First-principles data

1. reaction MoH2Cp2* + H* → MoH2(Cp)* + CpH* on Mo(111): harmonic transition-state theory on rev-vdW-DF2 (remark: this method missed its lab check on barriers; the saddle is only one stage's, and another may be higher; the barrier may be far too high, as the path may not begin at the reactant's lowest pose; DFT didn't follow the whole path) log10 of the backward rate constant in s⁻¹ (300 °C, per site at unit coverages) 0.0
2. *Si2H6 → *SiH3SiH2 + *H on Ru(0001) predosed with fluorine to 11.8 atoms nm⁻², periodic surface cell of 1.02 square nanometres: harmonic transition-state theory on r²SCAN+rVV10//rev-vdW-DF2 (remark: the same calculation in rev-vdW-DF2 missed its lab check on clean surfaces' barriers; an adsorbed state may be short-lived; the barrier may be too high, as the path starts above the reactants' lowest state; an earlier saddle may be higher) log10 of the backward rate constant in s⁻¹ (300 °C, per site at unit coverages) 7.5
3. the reaction O3* → O2* + O* on Ir(100): harmonic transition-state theory on r²SCAN+rVV10//rev-vdW-DF2 (remark: the same calculation in rev-vdW-DF2 missed its lab check on barriers; it probably has a faster way to split; no saddle, as the path falls straight to the products; a reactant or product has no intact minimum) log10 of the backward rate constant in s⁻¹ (300 °C, per site at unit coverages) -8.2
4. the reaction Rh(cyclo[CH2CH2CHCHCH2CHCHCH])(Cp)* → Rh(Cp)* + cyclo[CH2CH2CHCHCH2CHCHCH]* on Rh(100): harmonic transition-state theory on rev-vdW-DF2 (remark: this method missed its lab check on barriers; close to its periodic image, so may depend on the cell's size; DFT didn't follow the whole path; an earlier saddle may be higher) log10 of the backward rate constant in s⁻¹ (300 °C, per site at unit coverages) 3.1
5. reaction Al(hfac)(CH3)* → Al(CH3)* + hfac* on Al/Cu-terminated θ-CuAl2(101), hfac: hexafluoroacetylacetonate: harmonic transition-state theory on optB88-vdW//rev-vdW-DF2 (remark: the same calculation in rev-vdW-DF2 missed its lab check on barriers; the surface itself rearranges; the saddle has no imaginary mode on a rigid slab) log10 of the backward rate constant in s⁻¹ (300 °C, per site at unit coverages) 10.1
6. decomposition of adsorbed Mo(HCl)(NH) to adsorbed Mo(NH) and HCl over the Mo/N-terminated (001) surface of β-Mo2N: harmonic transition-state theory on RPBE//rev-vdW-DF2 (remark: the program warned about an electronic state) log10 of the backward rate constant in s⁻¹ (300 °C, per site at unit coverages) 9.3
7. the reaction SiH3Cl* → SiH3* + Cl* on Si-terminated CoSi2(111) precovered with 5.4 Co per nm², 1.12 nm² cell: harmonic transition-state theory on rev-vdW-DF2 (remark: this method missed its lab check on clean surfaces' barriers; the barrier may be too low, as DFT didn't follow the whole path) log10 of the backward rate constant in s⁻¹ (300 °C, per site at unit coverages) 3.6, log10 of the reaction probability per collision from the gas (300 °C) 0.0
8. the reaction cyclo[C(CH3)(SiCl)CHCHCHCH]* → (MeCp)* + SiCl* on Si-terminated PtSi(011) (axes b < a < c): harmonic transition-state theory on RPBE//rev-vdW-DF2 log10 of the backward rate constant in s⁻¹ (300 °C, per site at unit coverages) 6.9
9. SiH3Cl* → SiH2Cl* + H* over Si-terminated NbSi2(10-12) in the presence of 7.8 CH3O per nm², periodic surface cell of 1.53 square nanometres: harmonic transition-state theory on rev-vdW-DF2 (remark: this method missed its lab check on clean surfaces' barriers; the surface itself rearranges; the layer rearranges into a higher form than its reference, and a lower one may exist; the barrier may be far too high, as the top wasn't joined to the reactant; no saddle, as the path falls straight to the products) log10 of the backward rate constant in s⁻¹ (300 °C, per site at unit coverages) 6.0, log10 of the reaction probability per collision from the gas (300 °C, if the layer doesn't block it) -9.5
10. I loss from SiI3CH3* to give SiI2CH3* and I* on the Si-terminated (210) facet of HfSi (axis convention b < c < a): harmonic transition-state theory on RPBE//rev-vdW-DF2 (remark: it probably has a faster way to split; no saddle was found on the path) log10 of the backward rate constant in s⁻¹ (300 °C, per site at unit coverages) 3.5, log10 of the reaction probability per collision from the gas (300 °C) 0.0
11. the reaction SiH4* → SiH3* + H* on Si-terminated tetragonal WSi2(112) precovered with 16.9 F per nm², 1.24 nm² cell: harmonic transition-state theory on optB88-vdW//rev-vdW-DF2 (remark: the same calculation in rev-vdW-DF2 missed its lab check on clean surfaces' barriers; the surface itself rearranges; the layer rearranges into a lower form than its reference; the layer rearranges into a higher form than its reference, and a lower one may exist; the layer has a lower arrangement that the search missed; may include a further rebuilding of the surface) log10 of the backward rate constant in s⁻¹ (300 °C, per site at unit coverages) -0.3
12. dissociation of adsorbed H2 into 2 adsorbed H on Al/Ni-terminated NiAl(110) precovered with H at 14.9 atoms/nm², periodic surface cell of 0.94 square nanometres: harmonic transition-state theory on r²SCAN+rVV10//rev-vdW-DF2 (remark: the same calculation in rev-vdW-DF2 missed its lab check on clean surfaces' barriers; the layer rearranges into a higher form than its reference, and a lower one may exist; DFT didn't follow the whole path) log10 of the backward rate constant in s⁻¹ (300 °C, per site at unit coverages) 7.3
13. dissociation of adsorbed SiH3Cl into SiH2Cl* and H* on the Ru/Si-terminated (110) surface of CsCl-type RuSi at an extra Si precoverage of 14.4 nm⁻², periodic surface cell of 0.97 square nanometres: harmonic transition-state theory on RPBE//rev-vdW-DF2 (remark: the surface itself rearranges) log10 of the backward rate constant in s⁻¹ (300 °C, per site at unit coverages) 1.5
14. reaction Si2H6* → 2 SiH3* on Co/Si-terminated CoSi(100) precovered with 2.6 acac per nm², 1.56 nm² cell, acac: acetylacetonate: harmonic transition-state theory on RPBE//rev-vdW-DF2 (remark: the barrier may be too high, as the path starts above the reactants' lowest state) log10 of the backward rate constant in s⁻¹ (300 °C, per site at unit coverages) 8.0, log10 of the reaction probability per collision from the gas (300 °C, if the layer doesn't block it) -13.6